{"compound": "trigonal W₃S₂Se₄", "space_group": "P3m1", "method": "r2SCAN+rVV10", "minimum optical phonon frequency ω_min at the Γ point (imaginary modes negative) [1/cm]": 15.12}
{"compound": "rhombohedral IrNaTe₂", "space_group": "R3m", "method": "HSE06", "calculated bandgap [eV]": 1.03}
{"compound": "tetragonal HgK₂Se₂", "space_group": "I4/mmm", "method": "sX-LDA", "calculated minimum direct energy gap [eV]": 2.107}
{"compound": "cubic PbSr₂", "space_group": "Fm-3m", "method": "GLLB-SC", "directional harmonic mean hole mass ⟨1/m_h*⟩⁻¹ [m₀]": 0.859}
{"compound": "rhombohedral TiMgN₂", "space_group": "R-3m", "system": "at 4.5 GPa", "method": "PBEsol", "calculated minimum direct energy gap [eV]": 1.484}
{"compound": "ZrSe2I2", "space_group": "C2/m", "method": "r2SCAN+D3(BJ)-ATM", "heat of formation [eV atom⁻¹]": -1.19}
{"compound": "Zr2FeIn", "space_group": "P4/mmm", "method": "AM05", "remark": "doubtful: it relaxed to a cell whose proportions differ from the given one's by over 8%", "magnetic moment [Bohr magnetons per atom]": 0.00}
{"compound": "Sn2SSe3", "space_group": "C2/m", "method": "rVV10", "average nearest-neighbor distance at the 6-coordinate Sn site [angstrom]": 2.744}
{"compound": "orthorhombic Li₃PSe₄", "space_group": "Pmn2₁", "method": "vdW-DF3-opt1", "calculated bandgap [eV]": 1.84}
{"compound": "tetragonal CuZr₂Hf", "space_group": "P4/mmm", "system": "-0.8% biaxial strain in the (001) plane", "method": "r2SCAN+SOC", "N(E) within ~0.2 eV of E_F [states/eV per atom]": 0.695, "mean Fermi speed [10⁵ m/s]": 2.803, "energy difference ΔE with respect to the unstrained lattice [meV atom⁻¹]": 1.022, "⟨σ_∥⟩ (tension positive) [GPa]": -1.160}
{"compound": "rhombohedral SnCdPb₂Se₄", "space_group": "R3m", "system": "-0.8% uniaxial strain along [0001]", "method": "HSE06", "cell parameter a [angstrom]": 4.270, "cell parameter along the c axis [angstrom]": 41.21, "volumetric mass density [g/cm3]": 7.361, "average nearest-neighbor distance [angstrom]": 2.977, "shortest bond length from Sn to its first coordination sphere [angstrom]": 3.003, "distance from tin to the furthest atom in its first coordination sphere [angstrom]": 3.005}
{"compound": "ZrPtS3Te", "space_group": "P3m1", "method": "rVV10", "minimum optical phonon frequency ω_min at the Γ point (imaginary modes negative) [1/cm]": 28.27}
{"compound": "hexagonal NbTe", "space_group": "P6₃/mmc", "method": "r2SCAN", "N(E) within ~0.2 eV of E_F [states/eV per atom]": 0.701, "mean Fermi speed [10⁵ m/s]": 4.601}
{"compound": "monoclinic SiMoO₅", "space_group": "C2/c", "method": "r2SCAN", "heat of formation [eV atom⁻¹]": -2.37}
{"compound": "MgCdTe2", "space_group": "P-4m2", "system": "-1.2% biaxial strain in the (001) plane", "method": "LAK", "calculated minimum direct energy gap [eV]": 2.015}
{"compound": "trigonal Ge₂Bi₂S₅", "space_group": "P-3m1", "method": "HISS+SOC", "calculated minimum direct energy gap [eV]": 0.815}
{"compound": "monoclinic In₄PAsSb₂", "space_group": "Cm", "method": "r2SCAN", "heat of formation [eV atom⁻¹]": -0.27}
{"compound": "rhombohedral GaInSSe₂", "space_group": "R3m", "method": "r2SCAN+D3(BJ)", "directional harmonic mean hole mass ⟨1/m_h*⟩⁻¹ [m₀]": 0.548}
{"compound": "rhombohedral Pt₃Mo", "space_group": "R-3m", "method": "HSE06", "N(E) within ~0.2 eV of E_F [states/eV per atom]": 0.557, "mean Fermi speed [10⁵ m/s]": 7.576}
{"compound": "monoclinic ordered Si₀.₅Ge₀.₅O₂", "space_group": "Cc", "system": "-0.8% biaxial strain in the (001) plane", "method": "PET-OMat-S (machine-learned potential)", "average volume per atom [Å³ per atom]": 16.0}
{"compound": "tetragonal AuCs₃I₂", "space_group": "I4/mmm", "method": "HSE06", "remark": "without LO-TO splitting", "maximum zone-center phonon frequency (no LO-TO splitting) [1/cm]": 62}
{"compound": "rhombohedral Nb₃TiC₃", "space_group": "R3m", "method": "MACE-MPA-0 (machine-learned potential)", "remark": "without LO-TO splitting", "maximum zone-center phonon frequency (no LO-TO splitting) [1/cm]": 619}
{"compound": "SrYScTe4", "space_group": "P2/m", "method": "r2SCAN", "calculated bandgap [eV]": 0.95}
{"compound": "tetragonal Pd₂CoCuAs₂", "space_group": "P-4m2", "method": "HSE06", "calculated bandgap [eV]": 0.00}